{"formula": "single Si vacancy in the near-interface region of HfSiO₄ on (001)-oriented Si", "case": "in Si, d = 3.1 Å from interface 1 (top Si(001) face/HfSiO₄), site CN = 4 (Si)", "xc": "DFT-r2SCAN", "remark": "one site in one model; one charge is only metastable; includes a wider rearrangement of the stack; the defect moves or rebonds away from this site; the same calculation in HSE06 missed its lab check", "thermodynamic charge-state transition energy (0/-1) from the top of the silicon valence band [eV]": 1.03}
{"formula": "interstitial H near the interface of Si2N2O on Si(001)", "case": "1.3 Å into the Si from interface 2, bonded to 2 Si at charge +1, bonded to 1 Si at charge -1", "xc": "HISS", "remark": "one site in one model; the same calculation in HSE06 missed its lab check", "thermodynamic charge-state transition energy (+1/0) from the top of the silicon valence band [eV]": 1.01, "thermodynamic charge-state transition energy (0/-1) from the top of the silicon valence band [eV]": 1.37}
{"formula": "vacant O site near the junction of SiO₂ with the (001) surface of Si", "case": "depth in a-SiO₂ = 0.5 Å, relative to interface 1", "xc": "DFT-HSE06", "remark": "one site in one model; one charge is only metastable; this method missed its lab check", "thermodynamic charge-state transition energy (+2/0) from the top of the silicon valence band [eV]": -1.04, "thermodynamic charge-state transition energy (+1/0) from the top of the silicon valence band [eV]": -2.27}